Computed values

compound	system	functional	remark	change in C 1s binding energy on introducing the defect (initial-state model, single atom, higher in value of 2 kinds of site 3.0 Å from the defect centre) [eV]	defect-induced ΔEB(C 1s) (initial state, averaged over 3 atoms 3.1 Å from the defect center) [eV]	initial-state N 1s BE with the defect minus that without it, for one atom 3.1 Å from the defect center [eV]	initial-state Si 2p BE with the defect minus that without it, for one atom 3.2 Å from the defect center [eV]	initial-state O 1s BE with the defect minus that without it, for one atom 3.4 Å from the defect center [eV]	initial-state Si 2p BE with the defect minus that without it, for one atom 3.5 Å from the defect center [eV]
nitrided SiO2 on 4H-SiC(11-20)	C dangling bond (backed by three Si) (charge -1; 0.7 Å into the 4H-SiC from the interface; nearest its centre are C at 0.0 Å, Si at 1.8 Å and Si at 1.8 Å) in a stack	PBEsol on HSE06 geometries	atoms' shifts narrowly missed their lab check; one small model of the interface	-0.55	-0.60	-0.56	-0.52	-0.56	-0.48